## La2PoH4 in R-3m
HSE06 results
calculated widest band gap in the vicinity of the Fermi level: 2.141 eV
calculated electronic gap between occupied and empty levels: 2.141 eV

## Cd$_3$Mg$_3$S$_5$Te in Cm, neutral missing Mg atom (next to 4 S), 36-atom cell
HSE06 results
remark: doubtful: the moment doesn't fit the electron count, so bands are partly filled on this k-mesh
calculated widest band gap in the vicinity of the Fermi level: 1.991 eV
calculated electronic gap between occupied and empty levels: 0.000 eV
total spin moment m$_s$ of the cell: 1 μ_B
max. atomic spin moment m$_s$: 0.373 μ_B

## ordered Mg$_{0.75}$Zn$_{0.25}$O in C2/m, neutral missing O atom (site 2 of 4), 32-atom cell
r²SCAN+D3(BJ)-ATM results
calculated widest band gap in the vicinity of the Fermi level: 2.522 eV
calculated electronic gap between occupied and empty levels: 2.522 eV

## In3Al3B2N8 in Cmm2
PBEsol results
calculated widest band gap in the vicinity of the Fermi level: 1.133 eV
calculated electronic gap between occupied and empty levels: 1.133 eV

## zircon-type HfSiO$_4$, Re on the Si site, 25% Re
r²SCANh results
remark: doubtful
calculated widest band gap in the vicinity of the Fermi level: 2.048 eV
expt.: undoped HfSiO4 (amorphous): band gap = 6.0 eV

## Ga$_3$InSe$_2$S$_2$ in P$\bar{3}$m1, Ge on the Ga site (next to 1 Ga and 3 Se), 1 in 18
MS-PBEl results
remark: doubtful
calculated widest band gap in the vicinity of the Fermi level: 0.918 eV

## Zn$_3$BeTe$_4$ in P$\bar{4}$m2
HSE06 results
calculated widest band gap in the vicinity of the Fermi level: 2.633 eV
calculated electronic gap between occupied and empty levels: 2.633 eV

## InCuTe$_2$ in I$\bar{4}$2d
r²SCANh results
calculated widest band gap in the vicinity of the Fermi level: 0.959 eV
calculated electronic gap between occupied and empty levels: 0.959 eV
expt.: band gap = 0.95 eV (chalcopyrite, 298 K)

## ThLi$_2$As$_2$ in P$\bar{3}$m1, Te on the As site, 1 in 18
HSE06 results
calculated widest band gap in the vicinity of the Fermi level: 1.419 eV
calculated electronic gap between occupied and empty levels: 0.000 eV

## MoO$_2$Cl$_2$ in Cc, neutral missing Cl atom (site 2 of 2), 30-atom cell
HSE06 results
remark: doubtful
calculated widest band gap in the vicinity of the Fermi level: 1.581 eV

## CuK$_4$RbO$_2$Se in P4/mmm, Cs on the Rb site, 1 in 4
DD-r²SCANH results
remark: doubtful
calculated widest band gap in the vicinity of the Fermi level: 3.923 eV

## Al$_2$Ca$_2$O$_5$ in Ima2, Re on the Al site (4-fold site), 1 in 8
DD-PBE0 results
calculated widest band gap in the vicinity of the Fermi level: 3.425 eV
calculated electronic gap between occupied and empty levels: 3.425 eV
total spin moment m$_s$ of the cell: 2 μ_B
max. atomic spin moment m$_s$: 0.961 μ_B

## Al$_2$Ga$_4$AsSb$_5$ in P1, In on the Ga site (site 2 of 4), 1 in 12
HSE06 results
calculated widest band gap in the vicinity of the Fermi level: 0.688 eV
calculated electronic gap between occupied and empty levels: 0.688 eV

## HfSc$_2$BaO$_6$ in Pmc2$_1$, neutral antisite Sc on the Ba sublattice, 40-atom cell
HSE06 results
calculated widest band gap in the vicinity of the Fermi level: 5.179 eV
calculated electronic gap between occupied and empty levels: 0.000 eV

## CuAlTe2 in I-42d, Ti substituting for Cu, 1 in 8
LDA results
remark: doubtful
calculated widest band gap in the vicinity of the Fermi level: 0.758 eV
expt.: undoped CuAlTe2 (chalcopyrite, I-42d): band gap = 2.06 eV (300 K)

## zinc-blende CdS in F$\bar{4}$3m, Pt on the Cd site, 1 in 16
revPBE0 results
calculated widest band gap in the vicinity of the Fermi level: 1.061 eV
calculated electronic gap between occupied and empty levels: 0.000 eV
total spin moment m$_s$ of the cell: 2 μ_B
max. atomic spin moment m$_s$: 1.014 μ_B
expt.: undoped CdS (β, zincblende, F-43m): band gap = 2.5 eV

## PbCsBr$_3$ in Cmcm, Cl on the Br site (4-fold site), 1 in 18
HSE06 results
calculated widest band gap in the vicinity of the Fermi level: 3.625 eV
calculated electronic gap between occupied and empty levels: 3.625 eV

## Te$_4$O$_9$ in R$\bar{3}$, Ir on the Te site (6-fold site), 1 in 16
r2SCAN results
calculated widest band gap in the vicinity of the Fermi level: 1.264 eV
calculated electronic gap between occupied and empty levels: 1.020 eV

## Zn$_3$S$_2$Se in P$\bar{4}$m2, Bi on the Se site, 1 in 8
r2SCAN results
remark: doubtful
calculated widest band gap in the vicinity of the Fermi level: 0.827 eV

## NpNa$_4$O$_5$ in I4/m, P on the O site (6-fold site), 1 in 20
PBE0 results
calculated widest band gap in the vicinity of the Fermi level: 1.950 eV
calculated electronic gap between occupied and empty levels: 0.672 eV
total spin moment m$_s$ of the cell: 3 μ_B
max. atomic spin moment m$_s$: 0.991 μ_B

## PbTiBa$_2$O$_6$ in Fm$\bar{3}$m, N on the O site, 1 in 18
optPBE-vdW results
calculated widest band gap in the vicinity of the Fermi level: 0.624 eV
calculated electronic gap between occupied and empty levels: 0.000 eV

## AlGaBP$_3$ in P3m1
N12-SX results
calculated widest band gap in the vicinity of the Fermi level: 1.781 eV
calculated electronic gap between occupied and empty levels: 1.781 eV

## Cu$_2$CaO$_4$ in Pmna
DD-r²SCANH results
calculated widest band gap in the vicinity of the Fermi level: 2.695 eV
calculated electronic gap between occupied and empty levels: 2.695 eV

## Cs2Hg3Se4 in C2/m, neutral Se-on-Hg antisite (next to 2 Se), 36-atom cell
evGW0@PBEsol results
calculated widest band gap in the vicinity of the Fermi level: 1.903 eV
calculated electronic gap between occupied and empty levels: 1.903 eV
expt.: undoped Cs2Hg3Se4 (Ibam): band gap = 2.6 eV